{"compound": "free-standing 2H-MoSe2 monolayer with Mg at the Mo site", "method": "dielectric-dependent range-separated hybrid r2SCAN", "thermodynamically stable charge state with the Fermi level at mid-gap [e]": -1, "most positive thermodynamically stable charge [e]": 1, "most negative stable charge state [e]": -2}